Q: What does r2SCAN give for an O atom (bonded to 2 In and 2 Zn; 2.83 Å from the defect) at an O vacancy holding one H (charge +1; as H on metal; the missing O was bonded to 4 Zn; nearest metals Zn at 1.9 Å, Zn at 1.9 Å, Zn at 1.9 Å, Zn at 2.2 Å and Ga at 3.4 Å) in amorphous In-Ga-Zn oxide (In:Ga:Zn = 5:1:6) (remark: not checked against measurements; a learned potential made the glass; without the cell's charged background, about 0.2 eV higher per unit of positive charge; with the core hole its sign may differ)?
A: The initial-state O 1s binding-energy shift (relative to its element's mean in the defect-free film) is 0.42 eV and the initial-state O 1s binding-energy shift (relative to the same atom without the defect) is 0.15 eV.

Task: estimate the r2SCAN result for an O atom (neighbours Ga at 1.82 Å (which has 4 O), Ga at 1.90 Å (3 O), Zn at 1.98 Å (4 O); 2.97 Å from the defect) at an O vacancy with one H 2.1 Å away (charge -1; as H on metal; the missing O was bonded to 3 Ga; the metals nearest to the vacant site are Ga at 1.5 Å, Ga at 1.6 Å, Ga at 2.1 Å, Ga at 3.2 Å and Zn at 3.3 Å) in Ga-Zn-O in the amorphous phase (Ga:Zn at. ratio 5:1) (remark: not checked against measurements; a learned potential made the glass; metals trap two of the electrons; without the cell's charged background, about 0.2 eV higher per unit of positive charge; with the core hole its sign may differ).
Answer: initial-state O 1s binding-energy shift (relative to its element's mean in the defect-free film) -0.22 eV and initial-state O 1s binding-energy shift (relative to the same atom without the defect) -0.66 eV

Task: estimate the r2SCAN result for an O atom (bonded to 3 In and 1 Ga; 2.96 Å from the defect) at an O vacancy holding one H (charge +1; as H on metal; the missing O was bonded to 4 In; nearest metals In at 2.0 Å, In at 2.2 Å, In at 2.3 Å, In at 2.6 Å and In at 3.6 Å) in In-Ga-O in the amorphous phase (In:Ga at. ratio 2:1) (remark: not checked against measurements; a learned potential made the glass; without the cell's charged background, about 0.2 eV higher per unit of positive charge; with the core hole its sign may differ).
Answer: initial-state O 1s binding-energy shift (relative to its element's mean in the defect-free film) 0.12 eV and initial-state O 1s binding-energy shift (relative to the same atom without the defect) 0.03 eV

Task: estimate the r2SCAN result for an O atom (neighbours Ga at 1.84 Å (which has 4 O), Zn at 2.04 Å (5 O), Ga at 2.18 Å (5 O), In at 2.27 Å (6 O)) in amorphous oxide with a metal composition of In:Ga:Zn = 1:4:1 (melt-quench model no. 5, without defects) (remark: not checked against measurements; a learned potential made the glass).
Answer: initial-state O 1s binding-energy shift (relative to its element's mean in the defect-free film) -0.43 eV

Q: What does r2SCAN give for an O atom (bonded to 3 Ga; 3.65 Å from the defect) at interstitial H (charge +1; as a hydroxyl; nearest metals Zn at 2.3 Å, Ga at 2.3 Å, Zn at 2.4 Å, Ga at 2.6 Å and Ga at 2.6 Å) in Ga-Zn-O in the amorphous phase (Ga:Zn at. ratio 1:1) (remark: not checked against measurements; a learned potential made the glass; without the cell's charged background, about 0.2 eV higher per unit of positive charge; with the core hole its sign may differ)?
A: The initial-state O 1s binding-energy shift (relative to its element's mean in the defect-free film) is 0.51 eV and the initial-state O 1s binding-energy shift (relative to the same atom without the defect) is 0.11 eV.

Task: estimate the r2SCAN result for an O atom (bonded to 2 Ga and 1 Zn; 3.06 Å from the defect) at an O vacancy (charge 0; the missing O was bonded to 2 Ga and 1 Zn; nearest metals Zn at 1.6 Å, Ga at 1.7 Å, Ga at 2.3 Å, Ga at 2.8 Å and Zn at 3.7 Å) in amorphous oxide with a metal composition of In:Ga:Zn = 1:2:1 (remark: not checked against measurements; a learned potential made the glass; with the core hole its sign may differ).
Answer: initial-state O 1s binding-energy shift (relative to its element's mean in the defect-free film) -0.23 eV and initial-state O 1s binding-energy shift (relative to the same atom without the defect) -0.03 eV

Q: What does r2SCAN give for an O atom (bonded to 2 In and 2 Ga; 3.24 Å from the defect) at interstitial H (charge -1; as H on metal; nearest metals Ga at 1.6 Å, Ga at 2.1 Å, In at 2.9 Å, Ga at 3.0 Å and Ga at 3.0 Å) in In-Ga-O in the amorphous phase (In:Ga at. ratio 1:5) (remark: not checked against measurements; a learned potential made the glass; usually not the lowest form at this charge; without the cell's charged background, about 0.2 eV higher per unit of positive charge; with the core hole its sign may differ)?
A: The initial-state O 1s binding-energy shift (relative to its element's mean in the defect-free film) is 0.38 eV and the initial-state O 1s binding-energy shift (relative to the same atom without the defect) is 0.07 eV.

Q: What does r2SCAN give for an O atom (bonded to 3 In and 1 Ga; 3.44 Å from the defect) at interstitial H (charge -1; as H on metal; nearest metals Ga at 1.7 Å, In at 2.0 Å, Ga at 2.6 Å, In at 3.6 Å and Ga at 3.7 Å) in amorphous In-Ga oxide (In:Ga = 3:1) (remark: not checked against measurements; a learned potential made the glass; usually not the lowest form at this charge; without the cell's charged background, about 0.2 eV higher per unit of positive charge; with the core hole its sign may differ)?
A: The initial-state O 1s binding-energy shift (relative to its element's mean in the defect-free film) is 0.72 eV and the initial-state O 1s binding-energy shift (relative to the same atom without the defect) is -0.01 eV.

Q: What does r2SCAN give for an O atom (bonded to 2 In and 2 Zn; 3.75 Å from the defect) at interstitial H (charge -1; as a hydroxyl; nearest metals Ga at 2.3 Å, Ga at 2.4 Å, In at 2.8 Å, In at 2.8 Å and Zn at 2.9 Å) in amorphous oxide with a metal composition of In:Ga:Zn = 1:1:2 (remark: not checked against measurements; a learned potential made the glass; it may ionize in a larger cell; metals trap two of the electrons, and in HSE06 such forms are almost never as stable as charge +1; includes a lasting rearrangement of the glass; without the cell's charged background, about 0.2 eV higher per unit of positive charge; with the core hole its sign may differ)?
A: The initial-state O 1s binding-energy shift (relative to its element's mean in the defect-free film) is -0.29 eV and the initial-state O 1s binding-energy shift (relative to the same atom without the defect) is -0.09 eV.

Task: estimate the r2SCAN result for an O atom (bonded to 1 In and 2 Ga; 3.43 Å from the defect) at interstitial H (charge +1; as a hydroxyl; nearest metals Ga at 2.4 Å, Ga at 2.5 Å, In at 3.0 Å, Ga at 3.2 Å and Ga at 3.3 Å) in In-Ga-O in the amorphous phase (In:Ga at. ratio 1:2) (remark: not checked against measurements; a learned potential made the glass; includes a lasting rearrangement of the glass; without the cell's charged background, about 0.2 eV higher per unit of positive charge; with the core hole its sign may differ).
Answer: initial-state O 1s binding-energy shift (relative to its element's mean in the defect-free film) -0.44 eV and initial-state O 1s binding-energy shift (relative to the same atom without the defect) -0.17 eV

Task: estimate the r2SCAN result for an O atom (bonded to 2 In and 1 Ga; to 2 In and 2 Ga without the defect; 2.66 Å from the defect) at an O vacancy (charge +2; the missing O was bonded to 2 In and 2 Ga; nearest metals Ga at 2.0 Å, Ga at 2.1 Å, In at 2.4 Å, In at 2.5 Å and Ga at 3.2 Å) in In-Ga-O in the amorphous phase (In:Ga at. ratio 1:1) (remark: not checked against measurements; a learned potential made the glass; without the cell's charged background, about 0.2 eV higher per unit of positive charge; with the core hole its sign may differ).
Answer: initial-state O 1s binding-energy shift (relative to its element's mean in the defect-free film) -0.12 eV and initial-state O 1s binding-energy shift (relative to the same atom without the defect) -0.15 eV

Q: What does r2SCAN give for an O atom (bonded to 2 Ga and 1 Zn; 3.14 Å from the defect) at interstitial H (charge +1; as a hydroxyl; nearest metals Ga at 2.4 Å, Ga at 2.5 Å, Zn at 2.8 Å, In at 3.4 Å and Zn at 3.5 Å) in amorphous In-Ga-Zn oxide (In:Ga:Zn = 1:3:6) (remark: not checked against measurements; a learned potential made the glass; without the cell's charged background, about 0.2 eV higher per unit of positive charge; with the core hole its sign may differ)?
A: The initial-state O 1s binding-energy shift (relative to its element's mean in the defect-free film) is 0.03 eV and the initial-state O 1s binding-energy shift (relative to the same atom without the defect) is 0.20 eV.

Q: What does r2SCAN give for an O atom (bonded to 2 In and 2 Zn; 3.59 Å from the defect) at an O vacancy (charge 0; the missing O was bonded to 2 In and 1 Zn; nearest metals In at 1.2 Å, In at 2.1 Å, Zn at 2.2 Å, Zn at 3.1 Å and In at 3.4 Å) in In-Zn-O in the amorphous phase (In:Zn at. ratio 5:1) (remark: not checked against measurements; a learned potential made the glass; with the core hole its sign may differ)?
A: The initial-state O 1s binding-energy shift (relative to its element's mean in the defect-free film) is 0.19 eV and the initial-state O 1s binding-energy shift (relative to the same atom without the defect) is 0.09 eV.

Task: estimate the r2SCAN result for an O atom (neighbours In at 2.12 Å (which has 5 O), In at 2.13 Å (5 O), In at 2.42 Å (5 O), In at 2.49 Å (6 O); 2.44 Å from the defect) at an O vacancy (charge +2; the missing O was bonded to 4 In; nearest metals In at 2.4 Å, In at 2.4 Å, In at 2.7 Å, In at 2.9 Å and Zn at 3.6 Å) in In-Zn-O in the amorphous phase (In:Zn at. ratio 2:1) (remark: not checked against measurements; a learned potential made the glass; without the cell's charged background, about 0.2 eV higher per unit of positive charge; with the core hole its sign may differ).
Answer: initial-state O 1s binding-energy shift (relative to its element's mean in the defect-free film) 0.19 eV and initial-state O 1s binding-energy shift (relative to the same atom without the defect) 0.67 eV

Task: estimate the r2SCAN result for an O atom (of a hydroxyl; neighbours Ga at 1.93 Å (which has 5 O), Ga at 2.09 Å (4 O); H at 0.973 Å; 0.97 Å from the defect) at interstitial H (charge -1; as a hydroxyl; nearest metals Ga at 2.4 Å, Ga at 2.5 Å, Ga at 2.6 Å, Ga at 2.8 Å and Zn at 3.0 Å) in amorphous Ga-Zn oxide (Ga:Zn = 2:1) (remark: not checked against measurements; a learned potential made the glass; metals trap two of the electrons; includes a lasting rearrangement of the glass; without the cell's charged background, about 0.2 eV higher per unit of positive charge; with the core hole its sign may differ).
Answer: initial-state O 1s binding-energy shift (relative to its element's mean in the defect-free film) -0.09 eV and initial-state O 1s binding-energy shift (relative to the same atom without the defect) 0.76 eV

Task: estimate the r2SCAN result for an O atom (neighbours Ga at 1.83 Å (which has 4 O), Ga at 1.88 Å (4 O), Ga at 2.02 Å (4 O); H at 2.23 Å; 2.1 Å from the defect) at an O vacancy holding one H (charge +1; as H on metal; the missing O was bonded to 3 Ga; nearest metals Ga at 1.7 Å, Ga at 1.9 Å, Ga at 2.3 Å, Ga at 3.0 Å and Ga at 3.7 Å) in am-Ga₂O₃ (remark: not checked against measurements; a learned potential made the glass; without the cell's charged background, about 0.2 eV higher per unit of positive charge; with the core hole its sign may differ).
Answer: initial-state O 1s binding-energy shift (relative to its element's mean in the defect-free film) 0.32 eV and initial-state O 1s binding-energy shift (relative to the same atom without the defect) 0.87 eV